Simulation summary

At the DFT-r2SCAN level, the (100) Sc6Zr2O surface (No. 12) (5.8 Å film) shows a density of states within about 0.2 eV of the Fermi level of 0.998 states/eV per atom.

According to DFT (LDA), the (010) surface of TiCoP (Pnma) (5.3 Å film) has a density of states within about 0.2 eV of the Fermi level of 0.952 states/eV per atom.

According to rMS-RPBEl, SrCa2MgAu4 (No. 166) has a density of states within about 0.2 eV of the Fermi level of 0.563 states/eV per atom.

According to DFT-r2SCAN, the (110) surface of ScTiCo2 (P4/mmm) (8.4 Å film) (remark: doubtful) has a density of states within about 0.2 eV of the Fermi level of 0.689 states/eV per atom, a spin polarisation near the Fermi level of -16.77 % and a largest spin moment on one atom of 1.312 μB.

At the r²SCAN+SOC level, the (110) Zr5Se4 surface (No. 87) (21.9 Å film) shows a density of states within about 0.2 eV of the Fermi level of 0.553 states/eV per atom.

At the DFT-HSE06 level, the (101) PtIn2 surface (No. 140) (8.5 Å film) shows a density of states within about 0.2 eV of the Fermi level of 0.405 states/eV per atom.

According to DFT-HSE06, the (11-20) Co3NiCu2 surface (No. 187) (4.9 Å film) (remark: doubtful: the cells may be in different spin or electronic states, so their differences needn't come from the stated change) has a density of states within about 0.2 eV of the Fermi level of 0.279 states/eV per atom and a spin polarisation near the Fermi level of 12.31 %.

At the BEEF-vdW level, a (010) film of Sc3Ta2NbC6 (about 14 Å thick ({11-20} on the underlying hexagonal axes), with Hf for the outermost Sc) shows a density of states within about 0.2 eV of the Fermi level of 0.294 states/eV per atom.